Computed values

We ran r2SCAN on the point defect Si_C in Lu3TlC (Pm-3m) (on 1 of 8 sublattice sites) (remark: doubtful) and found that its density of states within about 0.4 eV of the Fermi level is 0.200 states/eV per atom. When a neutral Sr vacancy in SrAg2Si2 (I4/mmm) (25-atom cell) is calculated with rSCAN, the density of states within about 0.4 eV of the Fermi level is 0.349 states/eV per atom. When a (110) slab of ScHfP2 (I41/amd) (3.7 Å thick film) is calculated with HISS, the calculated band gap is 0.00 eV. We ran PBEsol+U on ZnCdSn2O6 (R32) and found that its hole mass (harmonic mean over directions) is 1.838 m_e. We ran r2SCAN on LaZr2Ga2 (I4/mmm) and found that its density of states within about 0.4 eV of the Fermi level is 1.073 states/eV per atom. When the neutral point defect V_Pt in Mn3PtN (P-4m2) (cell size N_atoms = 40) is calculated with PBEsol, the density of states within about 0.4 eV of the Fermi level is 0.805 states/eV per atom, the spin polarisation near the Fermi level is -1.46 %, the net spin moment of the cell is 0.816 μB and the largest spin moment on one atom is 2.696 μB. When the neutral point defect V_Ag (site 1 of 3) in Ag5Al3 (C2/m) (cell size N_atoms = 24) is calculated with PBEsol, the density of states within about 0.4 eV of the Fermi level is 0.262 states/eV per atom. When CaRhGe2 (C2/m) is calculated with r²SCAN+SOC, the density of states within about 0.4 eV of the Fermi level is 0.472 states/eV per atom. We ran optB88-vdW on Ag3AuHg2O8 (P-1) (remark: doubtful: it includes the strain energy of another functional's geometry) and found that its formation energy is -0.38 eV/atom. When the neutral point defect V_Al (4-fold site) in θ-alumina (C2/m) (cell size N_atoms = 30) is calculated with AM05, the net spin moment of the cell is 3 μB and the largest spin moment on one atom is 0.639 μB. We ran rVV10 on the neutral point defect Ti_Pt (site 1 of 2) in TiPt3Se8 (P-3m1) (cell size N_atoms = 36) (remark: doubtful: the average over energy may be far from the value at the Fermi level itself, and can even change the other way) and found that its density of states within about 0.4 eV of the Fermi level is 0.434 states/eV per atom. When the point defect S_Se in a sheet of ScAgP2Se6 (on 1 of 18 sublattice sites) is calculated with TM, the calculated widest gap near the Fermi level is 1.750 eV and the calculated gap between filled and empty levels is 1.750 eV. We ran r²SCAN+D3(BJ) on a freestanding sheet of Hf3TaS2Se6 (P2/m) (2-layer) and found that its mean distance to the nearest neighbour is 2.582 Å, its height between the outermost atoms is 9.419 Å and its mean spacing of the layers is 6.163 Å. We ran r²SCAN+rVV10 on the neutral point defect V_Si (site 5 of 6) in Ir3Ni5Si8 (Cm) (32-atom simulation cell, with respect to the elemental phases) and found that its formation energy is 2.78 eV. We ran HISS+SOC on the neutral point defect S_Mo in WMo2SnS8 (P-6m2) (cell size N_atoms = 48) (remark: doubtful: the run may have ended in a false, metastable or unconverged electronic or spin state) and found that its calculated widest gap near the Fermi level is 0.215 eV and its calculated gap between filled and empty levels is 0.215 eV. We ran r2SCAN on the neutral point defect O_i in Sn3BiTe4 (R-3m) (cell size N_atoms = 32) and found that its largest shift of a host atom is 0.472 Å. We ran r2SCAN on a (110) slab of TiNb (P4/nmm) (9.2 Å thick film) and found that its work function is 4.58 eV. We ran r2SCAN on CaTi2In3Ga (Fmm2) and found that its bulk modulus is 78 GPa. When Sr2Pt6BSb (R-3m) is calculated with r²SCAN+SOC, the density of states within about 0.4 eV of the Fermi level is 0.316 states/eV per atom. When the point defect Sn_Si (next to 2 Ge and 2 Si) in Ge3Si5 (P-4m2) (on 1 of 20 sublattice sites) is calculated with r2SCAN, the lattice constant a is 3.931 Å, the lattice constant c is 11.09 Å, the mean distance from the doped site to its 4 nearest neighbours is 2.555 Å and the change in volume per atom is 1.865 %. We ran r2SCAN on the point defect Ru_Sr in scheelite-type strontium molybdate (I41/a) (on 1 of 4 sublattice sites) and found that its net spin moment of the cell is 4 μB and its largest spin moment on one atom is 3.251 μB. When a (010) slab of HgZnTe2 (Pna21) (8.9 Å thick film) is calculated with HSEsol, the ionization energy is 5.73 eV. We ran HISS on a (110) slab of HfTi3C2N2 (P4mm) (4.4 Å thick film) (remark: doubtful) and found that its work function is 2.79 eV. When La3Cu4Al3In (R3m) is calculated with r2SCAN (remark: doubtful: it includes the strain energy of another functional's geometry), the energy of mixing from La3Cu4Al4 and La3Cu4In4 in the I-43m structure is 2.704 meV/atom. We ran LDA on Ga substituting for Ge in Ag2CdGeTe4 (I-42m) (1 in 4) and found that its calculated gap between filled and empty levels is 0.000 eV. When the (11-20) surface of NiCuAl3 (R3m) (4.2 Å film) is calculated with r²SCAN+rVV10, the surface energy is 1.71 J/m2. When a (010) slab of LiFeAl2O6 (C2/m) (8.4 Å thick film) is calculated with HSE06 (remark: not the ground state), the surface energy is 1.40 J/m2. When a (110) slab of CaZnSn (F-43m) (9.3 Å thick film) is calculated with r²SCAN+D3(BJ)-ATM, the work function is 3.64 eV. When a (100) slab of CaCo2Si2N (I4/mmm) (7.4 Å thick film) is calculated with HSE06, the density of states within about 0.2 eV of the Fermi level is 0.299 states/eV per atom. We ran r2SCAN on the point defect Pt_Pd in A15 Ti3Pd (on 1 of 8 sublattice sites) and found that its substitution energy is -1.39 eV. We ran HSEsol on the neutral point defect Pt_Nb (site 2 of 6) in Nb14PtSn (Cmmm) (cell size N_atoms = 32) and found that its density of states within about 0.4 eV of the Fermi level is 0.710 states/eV per atom. When the neutral point defect V_Yb in YbZn2As2 (P-3m1) (cell size N_atoms = 30) is calculated with rSCAN (remark: doubtful), the density of states within about 0.4 eV of the Fermi level is 0.239 states/eV per atom.